First-principles data

Task: estimate the DFT-HSE06 result for ZrTa2O6 (space group #60).
Answer: calculated E_gap 1.13 eV

Task: estimate the DFT-r2SCAN result for Mn13Pd7Ga (space group #44).
Answer: shear modulus G 51 GPa and E 134 GPa

Q: What does DFT-r2SCAN give for MgPt (2 0 1) (space group #198)?
A: The surface energy is 1.25 J/m².

Q: What does DFT-r2SCAN give for Cs5GeO3(NH)(NH2) (space group #12)?
A: The calculated lowest direct bandgap is 2.30 eV.

Task: estimate the DFT-r2SCAN result for Zr3O (space group #180).
Answer: magnetic moment per atom 0.00 μB per atom

Task: estimate the DFT-r2SCAN result for Ca4SnO5 (space group #164).
Answer: V/N 14.3 A^3/atom

Q: What does DFT-HSE06 give for K18VAs5S24 (space group #81)?
A: The magnetic moment per atom is 0.00 μB per atom.

Task: estimate the DFT-r2SCAN result for Pt3AgO (space group #6) (remark: the magnetic order is undecided).
Answer: maximum local moment m_max 0.43 μB, magnetisation μ_0M 0.08 T, absolute value of the spin polarization at E_F 9 % and energy change from FM to the most stable non-FM ordering 0.0 meV per magnetic atom

Task: estimate the r²SCAN+U result for FeSc2TiO5N (space group #187).
Answer: magnetic moment per atom 0.00 μB per atom

Task: estimate the r²SCAN+U result for Mg6Ni3Fe2O12 (space group C2/m) (remark: the magnetic order is undecided).
Answer: maximum local moment m_max 4.01 μB, magnetisation μ_0M 0.42 T and energy change from FM to the most stable non-FM ordering -53 meV per magnetic atom

Task: estimate the DFT-r2SCAN result for NaCr3Se5 (0 0 1) (space group #63).
Answer: surface energy 0.47 J/m²

Task: estimate the r²SCAN+rVV10 result for Ni2ZrCN4 (space group #25).
Answer: formation energy -0.41 eV atom⁻¹